formula & symmetry & functional & remark & formation energy [eV atom⁻¹] & experimental value \\
\hline
GeBiF₅ & C2/c, monoclinic & GGA-PBEsol & - & -2.21 & - \\
CsIO3 & Pmn21 & MACE-MPA-0 (machine-learned potential) & - & -1.17 & CsIO3 (phase not stated): formation enthalpy = -526.3 kJ/mol, or -1.091 eV/atom (298 K) \\
ordered In₀.₇₅Ga₀.₂₅Se₀.₅S₀.₅ & Cm, monoclinic & HSE06+D3(BJ) & - & -0.65 & - \\
NiAg7 & Fm-3m & GGA-PBEsol & - & 0.10 & - \\
Sr₂Ni₂In₅Sn & C2, monoclinic & MACE-MPA-0 (machine-learned potential) & - & -0.34 & - \\
V₃GaC₂ & P6₃/mmc, hexagonal & vdW-DF-cx & doubtful: it includes the strain energy of another functional's geometry & -0.62 & - \\
Cd4SbAsI2 & I-4 & LDA & - & -0.33 & - \\
V4GaSnC2 & P-6m2 & OFR2 & - & -0.49 & - \\
ScTiMn₄ & F4̄3m, cubic & PET-OMat-S (machine-learned potential) & - & -0.23 & - \\
CaLa₂Hg₃ & P4/mmm, tetragonal & r2SCAN+D3(BJ) & - & -0.61 & - \\
ordered CaZn₂Si₀.₅Ge₁.₅ & Amm2, orthorhombic & r²SCAN & - & -0.36 & - \\
ordered Cs₁.₅Rb₀.₅AuP & Pm, monoclinic & PET-MAD-S 1.6 (machine-learned potential) & - & -0.57 & - \\